First-principles data

compound; symmetry; theory; remark; energy released on reacting with solid Si [eV per Si atom]
MgZnTi2O6; R3; r²SCAN; the crystal is unstable; 2.50